Computed values

Compound  Space group  System  Method  Remark  Result
Ta2Ni5  Ibam  (010) surface, no spin  DFT (r2SCAN)  -  surface energy σ 2.58 J/m2
α-gallium germanium telluride  -  -  DFT (r2SCAN)  -  computed bandgap 0.60 eV
Ag8Mg3Ga4TaF28  P1  -  DFT (r2SCAN)  the magnetic order is undecided  magnetization M 0.02 Bohr magnetons per atom
Cs24Cr7VO28  P1  -  hybrid DFT (HSE06)  -  cell volume per atom 24.0 Å^3/atom
La3TiO  Pm-3m  -  r2SCAN+rVV10  -  magnetization M 0.00 Bohr magnetons per atom
CeRh2Au  P4/mmm  -  DFT (r2SCAN)  -  G 56 GPa; Young's modulus of elasticity 152 GPa
K4Bi2O5  P-1  -  G0W0@r2SCAN  -  bandgap calculated with G0W0 4.56 eV
MgCd2Te3  Cc  -  r2SCAN+rVV10  -  enthalpy of formation -0.69 eV/atom